Calculated properties

Sc6Si2GeSe3 (space group No. 12)
functional: SG4
density of states within about 0.4 eV of the Fermi energy: 0.309 states/eV per atom
formation energy referenced to the R-3m phases of Sc2GeSe and Sc2SiSe: -0.036 meV per atom

Al3NPSb (space group No. 8)
functional: DFT-PBEsol
remark: doubtful: it relaxed to a cell whose proportions differ from the given one's by over 8%
density of states within about 0.4 eV of the Fermi energy: 0.191 states/eV per atom

In4Sn3GeBi4 (space group No. 8)
functional: DFT-PBEsol
density of states within about 0.4 eV of the Fermi energy: 0.523 states/eV per atom

NbCrC2 (space group P4/mmm)
functional: DFT-r2SCAN
density of states within about 0.4 eV of the Fermi energy: 0.321 states/eV per atom
spin polarisation near the Fermi level: 37.64 %
highest Γ-point phonon frequency of the simulation cell: 620.9 1/cm
largest atomic spin magnetic moment: 2.401 μ_B

Ca3YSc2Pt6 intermetallic (space group No. 5)
functional: DFT-r2SCAN
density of states within about 0.4 eV of the Fermi energy: 0.467 states/eV per atom
highest Γ-point phonon frequency of the simulation cell: 231.3 1/cm
formation energy referenced to the Amm2 phases of CaYPt2 and CaScPt2: 2.811 meV per atom

BaGaSi (barium gallium silicide) (space group No. 187)
functional: DFT-r2SCAN
density of states within about 0.4 eV of the Fermi energy: 0.423 states/eV per atom
highest Γ-point phonon frequency of the simulation cell: 350.1 1/cm
formation energy referenced to the P-3m1 phases of BaSi2 and BaGa2: -53.24 meV per atom

Ti2Te5S (space group Pm)
functional: DFT (LDA)
density of states within about 0.4 eV of the Fermi energy: 0.348 states/eV per atom

HfV2Rh9 intermetallic (space group No. 164), under biaxial strain of +0.8% in the (0001) plane
functional: r²SCAN+SOC
density of states within about 0.4 eV of the Fermi energy: 0.695 states/eV per atom

Ga4Al2N4SbP (space group Cm)
functional: DFT-r2SCAN
density of states within about 0.4 eV of the Fermi energy: 0.073 states/eV per atom
highest Γ-point phonon frequency of the simulation cell: 663.5 1/cm

Nb3WS8 (niobium tungsten sulfide) (space group No. 12)
functional: r²SCAN+D3(BJ)
density of states within about 0.4 eV of the Fermi energy: 0.499 states/eV per atom

Nb3Cu2 (space group I4/mmm)
functional: HISS
density of states within about 0.4 eV of the Fermi energy: 0.424 states/eV per atom

SnSiGe2 (space group No. 6)
functional: DFT-PBEsol
density of states within about 0.4 eV of the Fermi energy: 0.076 states/eV per atom
highest Γ-point phonon frequency of the simulation cell: 374.6 1/cm
formation energy referenced to the R3m phases of SnGe3 and SnSi3: 2.433 meV per atom

CrB-type YCo
functional: optB86b-vdW
density of states within about 0.4 eV of the Fermi energy: 0.740 states/eV per atom
spin polarisation near the Fermi level: 4.40 %
largest atomic spin magnetic moment: 0.785 μ_B

BaZn2GaSn intermetallic (space group No. 42)
functional: optB88-vdW
density of states within about 0.4 eV of the Fermi energy: 0.338 states/eV per atom

TiSi (titanium silicide) (space group No. 63)
functional: DFT-r2SCAN
density of states within about 0.4 eV of the Fermi energy: 0.438 states/eV per atom
highest Γ-point phonon frequency of the simulation cell: 463.5 1/cm

Y4AlGaSi4 (yttrium aluminum gallium silicide) (space group No. 12)
functional: r²SCAN+D3(BJ)
density of states within about 0.4 eV of the Fermi energy: 0.437 states/eV per atom
formation energy referenced to the Immm phases of Y2AlSi2 and Y2GaSi2: 1.785 meV per atom